DFT results

Q: What does rev-vdW-DF2 give for oxygen interstitial in the subsurface region of W(100) (1.2 O atoms/nm², most stable site up to 2.15 Å deep)?
A: The O z-coordinate relative to the top atoms of the clean slab (positive towards vacuum) is -2.75 Å, the shortest O–W distance is 2.01 Å and the Bader charge of the oxygen atom is -1.26 e.